Simulation summary

exposed (100) plane of delta-phase ZnCl2, ligand transfer Cl* + Hacac → acac* + HCl, which hands acac to a top Zn atom (originally bonded to 4 Cl), 1.82 nm² surface cell
functional: rev-vdW-DF2//r²SCAN+rVV10
remark: not checked against measurements; the product has a lower form
reaction energy (from the separated reactants to the separated products): 0.90 eV
desorption energy of the gaseous product: 0.31 eV

surface decomposition of SiClI* to SiCl* + I* on the Si termination of Mo5Si3(110)
functional: RPBE//rev-vdW-DF2
remark: not checked against measurements
reaction energy (each species adsorbed separately): -0.53 eV

hydrogenated amorphous silicon (a-Si:H) containing 10% hydrogen (H12Si108 supercell), reaction Si-Si + HBr → Si-Br + H-Si of one molecule with one Si-Si bond, selected typical bond: 2.31 Å, target Si coordination: 4 Si, leaving Si coordination: 4 Si, angles to the bond at the leaving atom: 100°, 103°, 109°
functional: r²SCAN+rVV10
remark: this method missed its lab check on reaction energies; a learned potential made the glass; other bonds change too; some cells of the glass have a lower form; the molecule splits at another bond first; the attacked bond doesn't fully break
reaction energy (from the free gas and the empty glass, negative if favourable): 2.21 eV

clean Pt(111), reaction MoF6 → MoF5* + F* (dissociative adsorption), 1.07 nm² surface cell
functional: r²SCAN+rVV10
remark: not checked against measurements; its electronic state is in doubt
reaction energy (from the separated reactants to the product): 0.14 eV

the reaction H2* + I* → HI* + H* on Mo/Si-terminated tetragonal MoSi2(110)
functional: r²SCAN+rVV10//rev-vdW-DF2
remark: not checked against measurements
reaction energy (each species adsorbed separately): 1.43 eV

a-SiBCN (8 at.% H, Si28B24N54C8H10 supercell), reaction Si-N + CH3OH → Si-OCH3 + H-N of one molecule with one Si-N bond, attack at Si 4-fold coordinated by N, leaving N 3-fold coordinated by Si at 108° and 129° to the reacting bond, one 1.84 Å bond chosen for low TS and product energies
functional: PBE0-D3(BJ) on r²SCAN+rVV10 geometries
remark: the same calculation in r2SCAN+rVV10 missed its lab check on reaction energies; the glass is a bond-switching model; this glass's gap and easiest reactions may be those of defects
reaction energy (from the free gas and the empty glass, negative if favourable): -2.27 eV

Si22C22O33H66 model of organosilicate glass (SiCOH) with a methyl-to-silicon ratio of 1, reaction Si-CH3 + HBr → Si-Br + CH4 of one molecule with one Si-CH3 bond, one site picked for a low-lying TS, d(Si–C) = 1.84 Å, attacked Si bound to 3 O + 1 C, leaving C to 3 H + 1 Si, ∠Si–C–X = 111°, 111°, 112°
functional: PBE0-D3(BJ) on r²SCAN+rVV10 geometries
remark: the same calculation in r2SCAN+rVV10 missed its lab check on reaction energies; the glass is a bond-switching model
reaction energy (from the free gas and the empty glass, with the by-product removed to the gas, negative if favourable): -0.95 eV

SiH3Cl* → SiH2Cl* + H* step on a CoSi(100) slab with Co/Si termination and 1.3 iPr-amd per nm² already adsorbed, 1.56 nm² cell, iPr-amd: N,N'-diisopropylacetamidinate
functional: RPBE//rev-vdW-DF2
remark: not checked against measurements; it may split as it lands
reaction energy (each species adsorbed separately): -0.31 eV